First-principles data

Calculations on vacancy-assisted diffusion of substitutional nitrogen on carbon sites in carborundum (SiC) (3C, +2 charge state, unpaired electrons: 1) with CCSD(T) embedded in RPA+ (remark: HSE06's own value at that k-point differs by 0.34 eV from that with the cell's usual sampling, so the defect's levels disperse or its state differs; The program warned of lost_moment; The region's orbitals weren't clearly set apart from the rest in both structures, so the two regions may not be alike; this method missed its lab check) yield a 3D migration barrier of 4.43 eV. Calculations on sulfur substituting for bromine in rhombohedral IrTe₆Br₃ [R3̄c, No. 167] (at the chemical potentials of the host's decomposition phases) with r2SCAN+rVV10 with HSE06 band edges (remark: further charges may be stable) yield a ΔEf(q = +1) with the Fermi energy at the VBM of 1.01 eV, a ΔEf(q = 0) with the Fermi energy at the VBM of 0.89 eV and a ΔEf(q = -1) with the Fermi energy at the VBM of 1.45 eV. With r2SCAN, we obtain for a dilute Sn solute in NbP [I41md] (remark: it replaces P; with a chemical potential of -1.6 eV for the replaced atom) a solution energy referenced to the solute's elemental chemical potential of 2.01 eV. Calculations on the (010) face of orthorhombic SrBa₂As₄ [Fdd2, No. 43] (BaAs termination above SrAs₂, from the bulk band edges) with r2SCAN+rVV10 yield an IP of 3.42 eV.